Simulation summary

[r2SCAN shifted to the HSE06 gap] TlCuZrSe2S [Cmcm]: theoretical energy difference ΔE (absorption onset minus band gap) = 0.16 eV, optical absorption edge at 10 μm⁻¹ (direct transitions only) = 2.31 eV, absorption coefficient at 589 nm from direct transitions = 8.1 per μm, ideal PCE at 0.5 μm absorber thickness (direct transitions only) = 28.9 %